Computed values

compound & case & theory & remark & result \\
\hline
Si-I & interstitial O atom next to a substitutional Se atom, charge +1, spin 1/2, about Cs symmetry, nucleus: Si with 4 Si at 2.35 to 2.37 Å, 5.82 Å from the atom with the most spin, mean of 2 alike & DD-PBE0 on HSE06 geometries & probably depends on the cell's size; the isotropic part lacks core polarization & Fermi-contact hyperfine coupling a for silicon-29 -17.9 MHz; anisotropic HF interaction constant b for ²⁹Si (defined by A∥ = a + 2b) -0.52 MHz \\
substrate-free ZrO₂ film 6 cation layers thick, cut parallel to the (001) plane of the monoclinic P21/c crystal & 2×1 cell, bare, doped with 1 Ce for Zr per 54 Å² cell, dopants in the middle layers & r²SCAN on r²SCAN+rVV10 geometries & not checked against measurements & solution energy per cerium atom from fluorite CeO₂, releasing monoclinic ZrO₂ 0.539 eV per Ce; magnitude of the change in the vacuum-level step ΔE_vac due to doping 0.08 eV \\